First-principles data

Na_Al at a c-type screw threading dislocation in AlN (aluminum nitride) in No. 186 (b = [0001], u = [0001], lowest-energy core of those found, linear defect density 1/(10.0 Å)) was studied in r²SCAN (remark: this method missed its lab check in Si), where its defect–dislocation interaction energy, attraction counted as positive, Fermi energy 1.18 eV above the valence band edge equals 5.52 eV and its defect–dislocation interaction energy, attraction counted as positive, Fermi energy 3.33 eV above the valence band edge equals 3.64 eV. Within HSE06 on r2SCAN geometries, B-site P in the core of the 30° B-core Shockley partial in BP (boron phosphide) in No. 216 (Burgers vector 1/6⟨112⟩, line along ⟨110⟩, glide plane (111), core structure: glide set, with its core atoms paired along the line, one defect per 12.8 Å of line) (remark: the same calculation in r2SCAN missed its lab check in Si) is found to have a dislocation binding energy of the defect with charge 0, positive if attractive of 1.69 eV. H interstitial at the 60° 1/2⟨110⟩ dislocation in Pt (platinum) in No. 225 (b = 1/2⟨110⟩, line direction ⟨110⟩, slip plane (111), defect spacing of 8.3 Å along the line) was studied in GGA-PBEsol (remark: the same calculation in r2SCAN missed its lab check in other metals), where its Eb to the dislocation, positive if attractive equals 0.55 eV. Cu on In's site at the In core of the Lomer edge dislocation in InP in F-43m (Burgers vector 1/2⟨110⟩, line along ⟨110⟩, glide plane (001), core structure: 5/7 ring, one defect per 16.7 Å of line) was studied in r²SCAN (remark: this method missed its lab check in Si; may be much too strong, as the cell's other dislocations add to the shear; includes the potential of a charged line, which depends on the cell; the crystal between the cell's cores is strongly sheared), where its defect–dislocation interaction energy, attraction counted as positive, Fermi energy 0.37 eV above the valence band edge equals 1.17 eV and its defect–dislocation interaction energy, attraction counted as positive, Fermi energy 0.61 eV above the valence band edge equals 0.61 eV. As on Ga's site at the perfect screw dislocation in GaP in F-43m (Burgers vector 1/2⟨110⟩, line along ⟨110⟩, core structure: glide set, reconstructed with a double period, one defect per 15.4 Å of line) was studied in HSE06 on r2SCAN geometries (remark: the same calculation in r2SCAN missed its lab check in Si), where its defect–dislocation binding energy at midgap EF, q = 0 at the core and q = +1 in the bulk, positive for attraction equals 1.51 eV, its dislocation binding energy of the defect with charge +2, positive if attractive equals 1.51 eV and its dislocation binding energy of the defect with charge 0, positive if attractive equals 1.58 eV. Cu_i at the core of the vacancy-type Frank partial dislocation in Si (silicon) in No. 227 (Burgers vector 1/3⟨111⟩, line along ⟨110⟩, fault plane (111), core structure: 5/7 ring, with every atom fourfold, one defect per 15.4 Å of line) was studied in HSE06 on r2SCAN geometries (remark: the same calculation in r2SCAN missed its lab check), where its dislocation binding energy of the defect with charge +1, positive if attractive equals 0.41 eV, its dislocation binding energy of the defect with charge 0, positive if attractive equals 0.81 eV and its dislocation binding energy of the defect with charge -1, positive if attractive equals 1.18 eV. Cadmium on the gallium site at the undissociated basal-plane screw dislocation in GaN (gallium nitride) in No. 186 (Burgers vector 1/3⟨11-20⟩, line along ⟨11-20⟩, core structure: shuffle set, in the middle of a six-membered ring, one defect per 12.7 Å of line) was studied in dielectric-dependent r2SCAN hybrid on r2SCAN geometries (remark: the same calculation in r2SCAN missed its lab check in Si), where its dislocation binding energy of the defect with charge -1, positive if attractive equals 1.18 eV. Ta_Si at a 90° Si-core Shockley partial on the (0001) basal plane of SiC (silicon carbide) in No. 186 (4H polytype, Burgers vector 1/3⟨1-100⟩, line along ⟨11-20⟩, glide plane (0001), core structure: glide set, with the single-period reconstruction, one defect per 12.3 Å of line) was studied in dielectric-dependent r2SCAN hybrid on r2SCAN geometries (remark: the same calculation in r2SCAN missed its lab check in Si), where its dislocation binding energy of the defect with charge +1, positive if attractive equals 0.85 eV. Interstitial Zn at the As core of the 90° Shockley partial in AlAs in F-43m (Burgers vector 1/6⟨112⟩, line along ⟨110⟩, glide plane (111), core structure: glide set, with the double-period reconstruction, one defect per 16.1 Å of line) was studied in r²SCAN (remark: this method missed its lab check in Si; the core shifts or is rebuilt, so it depends on the defects' spacing), where its dislocation binding energy of the defect with charge 0, positive if attractive equals 1.98 eV. Pd_i at the core of the undissociated screw dislocation in Ge (germanium) in No. 227 (Burgers vector 1/2⟨110⟩, line along ⟨110⟩, core structure: glide set, reconstructed with a double period, one defect per 16.1 Å of line) was studied in dielectric-dependent r2SCAN hybrid on r2SCAN geometries (remark: the same calculation in r2SCAN missed its lab check in Si; an electronic state is unsure), where its dislocation binding energy of the defect with charge 0, positive if attractive equals 1.19 eV. Cu_Nb at the 1/2⟨111⟩ screw dislocation in Nb (niobium) in No. 229 (b = 1/2⟨111⟩, ξ ∥ ⟨111⟩, defect repeated periodically every 8.5 Å along the line) was studied in r2SCAN on PBEsol geometries (remark: this method missed its lab check in other metals), where its Eb to the dislocation, positive if attractive equals 0.11 eV. Interstitial Cu at the Ga core of the 30° Shockley partial in GaSb in F-43m (Burgers vector 1/6⟨112⟩, line along ⟨110⟩, glide plane (111), core structure: glide set, with its core atoms paired along the line, one defect per 17.3 Å of line) was studied in HSE06 on r2SCAN geometries (remark: the same calculation in r2SCAN missed its lab check in Si; includes the potential of a charged line, which depends on the cell; an electronic state is unsure), where its defect–dislocation interaction energy, attraction counted as positive, Fermi energy 0.1 eV above the valence band edge equals 0.46 eV and its defect–dislocation interaction energy, attraction counted as positive, Fermi energy 0.69 eV above the valence band edge equals 0.57 eV. Within GGA-PBEsol, Mo replacing Ta at a ⟨100⟩ dislocation of edge character in Ta (tantalum) in No. 229 (b = ⟨100⟩, ξ ∥ ⟨011⟩, (011) glide plane, defect repeated periodically every 9.3 Å along the line) (remark: the same calculation in r2SCAN missed its lab check) is found to have an Eb to the dislocation, positive if attractive of 0.20 eV. Interstitial C atom at a prismatic edge dislocation with b = 1/3⟨11-20⟩ in Co (cobalt) in No. 194 (dislocation with 1/3⟨11-20⟩ Burgers vector on the (1-100) slip plane, line sense along [0001], supercell length 8.2 Å per defect along the line) was studied in r2SCAN on RPBE geometries (remark: this method missed its lab check in other metals; this method wrongly puts fcc cobalt below hcp), where its Eb to the dislocation, positive if attractive equals 0.65 eV. Within HSE06 on r2SCAN geometries, S-site P in the core of the 30° S-core Shockley partial in ZnS (zinc sulfide) in No. 216 (Burgers vector 1/6⟨112⟩, line along ⟨110⟩, glide plane (111), core structure: glide set, unreconstructed, one defect per 15.2 Å of line) (remark: the same calculation in r2SCAN missed its lab check in Si; includes the potential of a charged line, which depends on the cell) is found to have a defect–dislocation interaction energy, attraction counted as positive, Fermi energy 1.42 eV above the valence band edge of 1.71 eV and a defect–dislocation interaction energy, attraction counted as positive, Fermi energy 3.14 eV above the valence band edge of -0.31 eV. Within r²SCAN, Li interstitial at the B-core 90° Shockley partial dislocation in BAs (boron arsenide) in No. 216 (Burgers vector 1/6⟨112⟩, line along ⟨110⟩, glide plane (111), core structure: glide set, with the double-period reconstruction, one defect per 13.5 Å of line) (remark: this method missed its lab check in Si; the clean dislocation would itself be charged; includes the potential of a charged line, which depends on the cell) is found to have a dislocation binding energy of the defect with charge +1, positive if attractive of 1.02 eV. Fe solute substituting for Al at the 60° dislocation with Burgers vector 1/2⟨110⟩ in Al (aluminum) in No. 225 (b = 1/2⟨110⟩, line direction ⟨110⟩, slip plane (111), defect spacing of 8.5 Å along the line) was studied in r2SCAN on PBEsol geometries (remark: this method missed its lab check), where its Eb to the dislocation, positive if attractive equals 0.25 eV. In on Zn's site at the Se core of the 30° Shockley partial in ZnSe in F-43m (Burgers vector 1/6⟨112⟩, line along ⟨110⟩, glide plane (111), lowest core structure found, one defect per 16.0 Å of line) was studied in HSE06 on r2SCAN geometries (remark: the same calculation in r2SCAN missed its lab check in Si; includes the potential of a charged line, which depends on the cell), where its dislocation binding energy of the defect with charge +1, positive if attractive equals 0.89 eV. Al on Zn's site at the threading screw (c-type) dislocation in ZnO in P63mc (Burgers vector [0001], line along [0001], lowest core structure found, one defect per 10.4 Å of line) was studied in r²SCAN (remark: this method missed its lab check in Si), where its defect–dislocation interaction energy, attraction counted as positive, Fermi energy 0.1 eV above the valence band edge equals 0.22 eV and its defect–dislocation interaction energy, attraction counted as positive, Fermi energy 1.17 eV above the valence band edge equals 0.22 eV. Within HSE06 on r2SCAN geometries, Al on C's site at the Lomer edge dislocation in C in Fd-3m (Burgers vector 1/2⟨110⟩, line along ⟨110⟩, glide plane (001), core structure: 5/7 ring, one defect per 10.1 Å of line) (remark: the same calculation in r2SCAN missed its lab check in Si; the crystal between the cell's cores is strongly sheared) is found to have a dislocation binding energy of the defect with charge -1, positive if attractive of 6.09 eV and a dislocation binding energy of the defect with charge 0, positive if attractive of 6.19 eV. Within r2SCAN on PBEsol geometries, Cr solute substituting for Mo at the 71° mixed dislocation with Burgers vector 1/2⟨111⟩ in Mo (molybdenum) in No. 229 (b = 1/2⟨111⟩, line direction ⟨111⟩, slip plane (110), defect spacing of 8.1 Å along the line) (remark: this method missed its lab check in other metals) is found to have an Eb to the dislocation, positive if attractive of 0.72 eV. Hf on Rh's site at the 1/2⟨110⟩ edge dislocation in Rh in Fm-3m (Burgers vector 1/2⟨110⟩, line along ⟨112⟩, glide plane (111), one defect per 9.3 Å of line) was studied in RPBE on PBEsol geometries (remark: the same calculation in r2SCAN missed its lab check in other metals), where its Eb to the dislocation, positive if attractive equals 0.58 eV. Ga-site Au in the core of the 30° Ga-core Shockley partial in GaAs (gallium arsenide) in No. 216 (Burgers vector 1/6⟨112⟩, line along ⟨110⟩, glide plane (111), core structure: glide set, with its core atoms paired along the line, one defect per 16.0 Å of line) was studied in HSE06 on r2SCAN geometries (remark: the same calculation in r2SCAN missed its lab check in Si), where its defect–dislocation interaction energy, attraction counted as positive, Fermi energy 0.42 eV above the valence band edge equals 1.50 eV and its defect–dislocation interaction energy, attraction counted as positive, Fermi energy 1.27 eV above the valence band edge equals 0.11 eV. Tin on the cadmium sublattice at the Te-core 30° Shockley partial dislocation in CdTe (cadmium telluride) in No. 216 (b = (1/6)⟨112⟩, line along ⟨110⟩, gliding on (111), most stable core structure found, 18.5 Å of dislocation line per defect) was studied in r²SCAN (remark: this method missed its lab check in Si; includes the potential of a charged line, which depends on the cell), where its defect–dislocation binding energy (>0 attractive), Fermi level 57% up the band gap, core charge +2, bulk charge +1 equals 0.75 eV, its dislocation binding energy of the defect with charge +2, positive if attractive equals 1.04 eV and its dislocation binding energy of the defect with charge +1, positive if attractive equals 0.66 eV. Within GGA-PBEsol, Y solute substituting for Au at the 60° dislocation with Burgers vector 1/2⟨110⟩ in Au (gold) in No. 225 (b = 1/2⟨110⟩, line direction ⟨110⟩, slip plane (111), defect spacing of 8.7 Å along the line) (remark: the same calculation in r2SCAN missed its lab check in other metals) is found to have an Eb to the dislocation, positive if attractive of 0.32 eV. Sulfur on the tellurium sublattice at the Zn-core 30° Shockley partial dislocation in ZnTe (zinc telluride) in No. 216 (Burgers vector 1/6⟨112⟩, line along ⟨110⟩, glide plane (111), core structure: glide set, unreconstructed, one defect per 17.3 Å of line) was studied in HSE06 on r2SCAN geometries (remark: the same calculation in r2SCAN missed its lab check in Si), where its dislocation binding energy of the defect with charge 0, positive if attractive equals 0.20 eV.